MACE-MPA-0 (machine-learned potential) run on In2Ag3 [P-3m1] (remark: without LO-TO splitting) finished: highest zone-center phonon frequency = 153 cm⁻¹
HSE06 hybrid DFT run on AuCaGe [P-6m2] (remark: without LO-TO splitting) finished: highest zone-center phonon frequency = 197 cm⁻¹
r2SCAN meta-GGA run on BaCu2O2 [I41/amd], at 6 GPa (remark: without LO-TO splitting) finished: highest zone-center phonon frequency = 630 cm⁻¹
HISS run on LaAl2Si2 [P-3m1], +3% biaxial strain in the (0001) plane (remark: without LO-TO splitting) finished: highest zone-center phonon frequency = 356 cm⁻¹